{"compound": "Fe3Te3Tl", "space_group": "P63/m", "method": "DFT-r2SCAN", "density of states within about 0.4 eV of the Fermi level [states/eV per atom]": 0.644, "spin polarisation near the Fermi level [%]": 3.80, "largest spin moment on one atom [μB]": 2.463}
{"compound": "NbO6Ta2", "space_group": "P-3m1", "system": "-2.4% biaxial strain in the (0001) plane", "method": "revPBE", "density of states within about 0.2 eV of the Fermi level [states/eV per atom]": 1.011}
{"compound": "rhombohedral Al4C3", "system": "+1% uniaxial strain along [0001]", "method": "PET-OMAD-S (machine-learned potential)", "energy relative to the unstrained cell [meV/atom]": 1.180, "uniaxial stress, positive in tension [GPa]": 3.305}
{"compound": "Hg4Te5Zn", "space_group": "I-4m2", "system": "+2.25% biaxial strain in the (110) plane", "method": "DFT-PBE", "strain normal to the (110) plane [%]": -2.937}
{"compound": "Co3Cu3Sn2", "space_group": "Pmm2", "method": "DFT-PBEsol", "density of states within about 0.2 eV of the Fermi level [states/eV per atom]": 0.910, "spin polarisation near the Fermi level [%]": -43.61, "largest spin moment on one atom [μB]": 1.007}
{"compound": "Hf3N4O6Ti3", "space_group": "Cm", "system": "-1.2% biaxial strain in the (001) plane", "method": "DFT-r2SCAN", "remark": "doubtful", "energy relative to the unstrained cell [meV/atom]": 5.113}
{"compound": "Nb2O8VW", "space_group": "Pm", "method": "DFT-PBE", "density of states within about 0.4 eV of the Fermi level [states/eV per atom]": 0.586, "largest spin moment on one atom [μB]": 0.000}
{"compound": "As3Ga5P2", "space_group": "R3m", "method": "DFT-PBEsol", "hole mass (harmonic mean over directions) [m_e]": 0.125}